compound, symmetry, system, theory, remark, surface energy [J m⁻²], measured
ordered Sc0.75Al0.25N(010) surface, "C2/m, #12", film thickness 4.6 Å, optB88-vdW, doubtful: it includes the strain energy of another functional's geometry, 3.25, -
hafnium mononitride (HfN), "P6_3/mmc, #194", "(10-10) surface plane, film thickness 10.9 Å", MS2, doubtful: it includes the strain energy of another functional's geometry, 2.40, -
rhenium ditelluride (ReTe2), "Pa-3, #205", "(001) surface plane, film thickness 13.1 Å", DFT (PBEsol), -, 0.68, -
iridarsenite (iridium diarsenide), "P2_1/c, #14", "(001) surface plane, film thickness 8.5 Å", SevenNet-0 (machine-learned potential), -, 0.93, -
ordered Ge0.5Si0.5O2(001) surface, "C2, #5", film thickness 12.7 Å, DFT (PBEsol), -, 1.36, -
CuPt-type In0.5Ga0.5As(11-20) surface, -, film thickness 4.2 Å, PET-OMat-S (machine-learned potential), -, 0.38, -
AlBN2(010) surface, "Cm, #8", film thickness 5.4 Å, DFT-LDA, doubtful: it includes the strain energy of another functional's geometry, 2.04, -
InAu2Lu(110) surface, "Fm-3m, #225", film thickness 4.9 Å, CHGNet 0.3.0 (machine-learned potential), -, 0.37, -
zinc blende gallium(III) phosphide(110) surface, "F-43m, #216", film thickness 15.4 Å, DFT (PBE), -, 0.75, "surface energy = 0.94 J/m² ((110) face, fracture energy, fracture experiments)"
Cu3NiRu(110) surface, "I4mm, #107", film thickness 3.6 Å, MACE-MPA-0 (machine-learned potential), -, 1.67, -
NiHf4P(101) surface, "P4/mcc, #124", film thickness 6.0 Å, DFT (PBEsol), -, 2.09, -
collapsed tetragonal Ca122(100) surface, -, film thickness 7.9 Å, SevenNet-0 (machine-learned potential), -, 1.15, -
strontium lanthanum gallate (SrLaGaO4), "I4mm, #107", "(100) surface plane, film thickness 9.6 Å", MACE-MPA-0 (machine-learned potential), -, 1.04, -
wurtzite zinc(II) oxide(11-20) surface, -, film thickness 6.6 Å, DFT-LDA, doubtful: it includes the strain energy of another functional's geometry, 1.12, -
PtRh(110) surface, "P4/mmm, #123", film thickness 7.7 Å, DFT (PBEsol), -, 2.49, -
L12 Pt3Ag(111) surface, "Pm-3m, #221", film thickness 6.8 Å, DFT (PBEsol), -, 1.63, -
NiPtSi2(010) surface, "Pmc2_1, #26", film thickness 11.5 Å, r2SCAN meta-GGA, -, 2.20, -
half-Heusler BiPtLu(110) surface, "F-43m, #216", film thickness 4.6 Å, DFT (PBE), doubtful: it includes the strain energy of another functional's geometry, 0.90, -
tantalum(V) oxide (Ta2O5), "Cmmm, #65", "(010) surface plane, film thickness 19.7 Å", DFT (PBEsol), doubtful: it includes the strain energy of another functional's geometry, 0.80, -
ReSb4, P-1, "(010) surface, 12.9 Å film", DFT (PBEsol), -, 0.60, -
CuNaSe(100) surface, "P4/nmm, #129", film thickness 10.1 Å, DFT (PBEsol), -, 0.44, -
Zn2PI(11-20) surface, "P3m1, #156", film thickness 4.0 Å, PET-OMAD-S (machine-learned potential), -, 0.28, -
hexagonal close-packed zirconium(0001) surface, -, film thickness 7.8 Å, revPBE, -, 1.54, "Zr (α (hcp), P63/mmc): mean surface energy = 1.9 J/m²"
Cu3Ba2LuO6(101) surface, "P4/mmm, #123", film thickness 10.9 Å, SevenNet-0 (machine-learned potential), -, 0.75, -